Calculated properties

We ran r²SCAN on ZrCoSi4 [Amm2] (remark: doubtful: it includes the strain energy of another functional's geometry) and found that its E_form is -0.23 eV per atom.
We ran rVV10 on AuPdMn2 [Fm-3m] (remark: not the ground state) and found that its E_form is -0.03 eV per atom.
When a sheet of TaTeSe is calculated with PBEsol, the E_form is -0.56 eV per atom.
We ran revPBE on SrO2 [I4/mmm] and found that its E_form is -1.97 eV per atom. In the lab, it shows a formation enthalpy of -633.4 kJ/mol (298 K).
We ran PBE on TaPb2BiO6 [Amm2] and found that its E_form is -1.68 eV per atom.
We ran PBE on rock salt zirconium nitride [Fm-3m] and found that its E_form is -1.81 eV per atom. Experimentally, it has a formation enthalpy of -365.5 kJ/mol (B1).
When NbW3GeSi7 [I4mm] is calculated with r²SCAN (remark: doubtful: it includes the strain energy of another functional's geometry), the E_form is -0.27 eV per atom.
We ran revPBE on ordered Ge1.5Sn1.5C [R3m] and found that its E_form is 0.51 eV per atom.
When ordered NiAs0.5Sb0.5 [Cm] is calculated with PBEsol, the E_form is -0.30 eV per atom.
When a sheet of ZrTe2I2 is calculated with PBEsol, the E_form is -0.84 eV per atom.
We ran revTPSS on MoWSi [P3m1] (remark: doubtful: it includes the strain energy of another functional's geometry) and found that its E_form is 0.14 eV per atom.
When Zr2SnSrO6 [Pmm2] is calculated with LDA (remark: doubtful: it includes the strain energy of another functional's geometry), the E_form is -3.22 eV per atom.
We ran r²SCAN on ordered LiCl0.5Br0.5 [Amm2] (remark: doubtful: it includes the strain energy of another functional's geometry) and found that its E_form is -1.84 eV per atom.
We ran PBEsol on InBSb2 [R3m] and found that its E_form is 0.43 eV per atom.
When V4C3N [Pm-3m] is calculated with r²SCAN, the E_form is -0.72 eV per atom.
We ran PBEsol on Zr3HfO8 [Pmm2] and found that its E_form is -3.57 eV per atom.